{"formula": "monoclinic ordered SbSBr0.25I0.75", "sg": "Pm, #6", "xc": "PBE+D3(BJ)", "orientationally averaged effective hole mass (harmonic average) [m0]": 1.079}
{"formula": "triclinic BiSbSeTe2", "sg": "P1, #1", "case": "+6.75% shear strain between [100] and [001]", "xc": "PBE+D3(BJ)", "remark": "doubtful: it relaxed to a cell whose proportions differ from the given one's by over 8%", "total energy per atom referenced to zero strain [meV per atom]": 15.81, "shear stress τ [GPa]": 2.196}
{"formula": "NaAg2", "sg": "Fd-3m", "xc": "WC", "D(E) averaged from about 0.2 eV below to about 0.2 eV above EF [states/eV per atom]": 0.270}
{"formula": "β-scandium", "xc": "r²SCAN", "D(E) averaged from about 0.4 eV below to about 0.4 eV above EF [states/eV per atom]": 1.988, "Voigt–Reuss–Hill shear modulus [GPa]": 13.84, "Hill Young's modulus EH [GPa]": 38.30, "structural energy difference ΔE relative to the hcp phase [meV per atom]": 77.73, "Poisson's ratio (Voigt–Reuss–Hill average)": 0.384, "measured": "Sc (hcp, P63/mmc): Young's modulus 75.5 GPa; Sc (hcp, α, P63/mmc): Poisson's ratio 0.279 (298 K); Sc (α, close-packed hexagonal, P63/mmc): shear modulus 29.1 GPa (300 K)"}
{"formula": "tetragonal NiCoFeMn", "sg": "P4mm, #99", "xc": "GGA-PBE", "D(E) averaged from about 0.2 eV below to about 0.2 eV above EF [states/eV per atom]": 1.025, "Fermi velocity averaged over the Fermi surface [10⁵ m/s]": 2.641, "electron spin polarization in an energy window around EF [%]": 21.20, "maximum site-projected spin moment [μ_B]": 2.339}
{"formula": "triclinic SrP2Cr2O8", "sg": "P1, #1", "xc": "PBE+U", "maximum site-projected spin moment [μ_B]": 3.750}
{"formula": "MnCo2TiF10", "sg": "P21/c", "xc": "PBE+U", "V/N [Å³/atom]": 14.2}
{"formula": "orthorhombic In7Au4Sb", "sg": "Amm2, #38", "case": "at 4 GPa", "xc": "rVV10", "calculated bandgap energy [eV]": 0.00}
{"formula": "monoclinic Al3YN4", "sg": "Cm, #8", "xc": "GGA-PBE", "calculated smallest direct gap [eV]": 2.943}
{"formula": "hexagonal ReZrSe4", "sg": "P-6m2, #187", "xc": "DFT-LDA", "D(E) averaged from about 0.2 eV below to about 0.2 eV above EF [states/eV per atom]": 0.616}
{"formula": "ordered GeS0.5Se0.5", "case": "two-dimensional structure", "xc": "GGA-PBEsol", "calculated bandgap energy [eV]": 1.37}
{"formula": "InGaPSb", "sg": "Pmm2", "case": "+2.4% biaxial strain in the (100) plane", "xc": "GGA-PBEsol", "V/N [Å³/atom]": 27.7}
{"formula": "rhombohedral B5AlN6", "sg": "R3, #146", "case": "+1% uniaxial strain along [0001]", "xc": "GGA-PBE", "unit cell dimension a [Å]": 4.608, "unit cell dimension c [Å]": 13.18, "theoretical density [g cm⁻³]": 3.393, "mean NN distance [Å]": 1.598, "distance from aluminum to the closest atom in its first coordination shell [Å]": 1.814, "maximum distance from Al to its first-shell neighbors [Å]": 1.819}
{"formula": "orthorhombic Al3P2As", "sg": "Imm2, #44", "case": "+1% uniaxial strain along [001]", "xc": "AM05", "calculated bandgap energy [eV]": 1.37}
{"formula": "trigonal Hg2FeF6", "sg": "P-3m1, #164", "xc": "r²SCAN", "maximum site-projected spin moment [μ_B]": 4.250}
{"formula": "monoclinic ordered ScTa0.5Nb0.5O4", "sg": "P2, #3", "case": "+2.4% uniaxial strain along [100], other dimensions held", "xc": "DFT-LDA", "calculated bandgap energy [eV]": 3.56}